Calculated properties

K₃Na₂AlF₉ in P-3m1, #164; r²SCAN; field gradient Vzz (Na): -0.34 ×10²¹ V/m²; field gradient's asymmetry (Na): 0.00; quadrupole coupling size (Na): 0.848 MHz; highest NQR line (Na): 0.424 MHz; field gradient Vzz (Al): -0.01 ×10²¹ V/m²
La₂PH₂I in P-3m1, #164; r2SCAN shifted to the HSE06 gap; calculated onset above band gap: 0.51 eV; onset of direct absorption at 10 per μm: 2.57 eV; direct absorption at 589 nm: 0.00 per μm; efficiency of an ideal solar cell 0.5 μm thick by direct absorption: 12.8 %
Zr₃Cu₂Al₄ in C2/m, #12; r²SCAN; reflectance (450 nm): 41 %; reflectance (550 nm): 47 %; reflectance (633 nm): 49 %; reflectance (650 nm): 49 %
BaRu₄Sn₆ in I-42m, #121; r²SCAN; colour CIELAB (L*): 74; colour CIELAB (a*): -1; colour CIELAB (b*): -4; colour CIELAB (C*): 4
PN₂H in P2₁2₁2₁, #19; r²SCAN; r2SCAN gap without the coupling: 5.40 eV
Cs₃AuF₆ in P4/mnc, #128; r2SCAN shifted to the HSE06 gap; refractive index at 589 nm (across c): 1.61; refractive index at 589 nm (along c): 1.52
Cs₅LiFe₂F₁₂ in R-3m, #166; r2SCAN+U; energy of formation: -3.0 eV per atom
SrNi₂As₂ in P4/nmm, #129; r²SCAN; reflectance (450 nm): 24 %; reflectance (550 nm): 45 %; reflectance (633 nm): 52 %; reflectance (650 nm): 53 %
MoGaAl₄ in P6₃22, #182; r²SCAN; colour CIELAB (L*): 81; colour CIELAB (a*): -2; colour CIELAB (b*): 2; colour CIELAB (C*): 2
CuRhTeO6 in C2/c; r2SCAN+U; magnetisation: 0.23 T; spin polarisation at Fermi level: -100 %
Cs2PbO3 in Cmcm; r2SCAN shifted to the HSE06 gap; onset of direct absorption at 1 per μm: 2.99 eV; calculated onset above band gap: 0.11 eV; onset of direct absorption at 10 per μm: 3.50 eV; direct absorption at 589 nm: 0.00 per μm; efficiency of an ideal solar cell 0.5 μm thick by direct absorption: 4.6 %
KTl₂Cu₂F₇ in I4/mmm, #139; r2SCAN+U; mean Bader charge (K): 0.90 e; mean Bader charge (Tl): 0.87 e; mean Bader charge (Cu): 1.44 e; mean Bader charge (F): -0.79 e
VTe₄O₁₂ in P1, #1; r²SCAN; elastic constant (C11): 127 GPa; elastic constant (C12): 50.5 GPa; elastic constant (C13): 18.9 GPa; elastic constant (C22): 113 GPa; elastic constant (C23): 11.0 GPa; elastic constant (C33): 139 GPa
NbPt12Zn3 in P4/mmm; r²SCAN; shear modulus: 87.1 GPa; Young's modulus: 233 GPa; Poisson ratio: 0.34; density: 18.2 g/cm³; hydrostatic bulk modulus: 242 GPa; universal anisotropy index: 0.40
ordered Sr₀.₇₅Ca₀.₂₅Ag in Pm, #6; r²SCAN; nearest neighbours (Ag–Ag): 2.86 Å; nearest neighbours (Ca–Ag): 3.21 Å; nearest neighbours (Sr–Ag): 3.24 Å
SrIrAl₂ in Cmcm, #63; r²SCAN; width of hyperbolic range: 0.00 eV; mean interband ε2 from 800 to 2500 nm: 30